Computed values

| Compound | Space group | Case | Functional | Theoretical VBM–CBM gap [eV] | observed |
|---|---|---|---|---|---|
| Pt2SeS3 | P-3m1 | - | N12-SX | 1.19 | - |
| lanthanum platinum germanide (LaPtGe₂) | #11 | - | mBEEF | 0.00 | - |
| Au | #166 | - | optPBE-vdW | 0.00 | Au (Fm-3m): band gap = 0 eV (a metal, no gap) |
| Zr₅Ru intermetallic | #123 | (110) face, 4.6 Å film | HSE | 0.00 | - |
| vanadium selenide (V₅Se₄) | #87 | (101) face, 6.2 Å film | PBEsol+DMFT | 0.00 | - |
| beryllium phosphide (BeP₂) | #14 | (001) face, 10.3 Å film | HSEsol | 0.83 | - |
| Pd₂Ca₂AsP | #8 | - | PBEsol+DMFT | 0.00 | - |
| CaRbCO₃F | #187 | - | r²SCAN | 4.97 | - |